one Ta atom on free-standing monolayer 1H-TaS2 with two S vacancies, one in each face and as close as they can be, at the transition state for passing through
functional: rev-vdW-DF2
structural deformation energy of the sheet: 2.83 eV